DFT results

Calculations on the (10-10) surface of RbFeMo2O8 (P-3m1) (4.9 Å film) with LDA yield a largest atomic spin magnetic moment of 0.570 μ_B.
With LDA, we obtain for the neutral Vac_Mn defect in rhombohedral MnS (R-3m) (28 atoms per supercell) (remark: doubtful: the moment doesn't fit the electron count, so bands are partly filled on this k-mesh) a calculated maximum gap around the Fermi energy of 0.620 eV and a calculated highest occupied to lowest unoccupied eigenvalue gap of 0.000 eV.
Calculations on the (001) face of alpha-cristobalite SiO2 (7.1 Å thick film) with PBE yield a mean nearest-neighbor separation of 1.589 angstrom, a film thickness (nucleus to nucleus) of 6.268 angstrom and a shortest interatomic contact of 1.524 angstrom.
Calculations on orthorhombic Fe2PtNi (Pmmm) with EAM (force field) yield a G_VRH of 42.60 GPa, an aggregate Young's modulus Y (VRH) of 117.8 GPa, a Hill-averaged Poisson ratio of 0.382, an aggregate compressional wave velocity V_P of 4.176 km s⁻¹, a S-wave velocity of the polycrystalline material of 1.822 km s⁻¹ and a Debye temperature derived from elastic moduli of 268.9 K.
With PET-OMat-S+D3(BJ) (machine-learned potential), we obtain for monoclinic Cd5HgSe3Te3 (Cm) a frequency of the lowest Γ-point optical mode (negative values denote imaginary frequencies) of 19.73 1/cm.
Calculations on In2AlSb3 (I-4m2) with PBEsol+D3(BJ) yield a volume of 32.1 Å^3/atom.
Calculations on B substituting for C in HfZr2CN2 (P-3m1) (1 in 4) with PBEsol yield a unit cell dimension a of 3.250 angstrom, a lattice constant c of 7.943 angstrom, a doped-site bond distance d_avg, averaged over the 6 nearest neighbours of 2.311 angstrom and a relative variation of the volume per atom of 0.986 %.
Calculations on In2SiGeO7 (Cm) with LDA yield a volume of 12.1 Å^3/atom.
With r2SCAN+D3(BJ), we obtain for the neutral S_Se defect (site 2 of 3) in trigonal Nb2W2S5Se3 (P3m1) (48 atoms per supercell) a N(E) within ~0.4 eV of E_F of 0.337 states/eV per atom.
Calculations on the neutral Sn_Ge defect (site 2 of 7) in trigonal ordered Sn0.125Ge0.875 (P3m1) (32 atoms per supercell) with LDA yield a calculated highest occupied to lowest unoccupied eigenvalue gap of 0.000 eV.
With PET-OMat-S+D3(BJ) (machine-learned potential), we obtain for the Ag_Hg defect (site 3 of 3) in trigonal ordered Hg0.5Zn0.5S (P3m1) (1-in-9 replacement) a ΔE_sub of 0.56 eV.
With LDA, we obtain for the (110) face of tetragonal YLuN2 (P4/mmm) (4.7 Å thick film) a surface energy σ of 1.28 J/m2.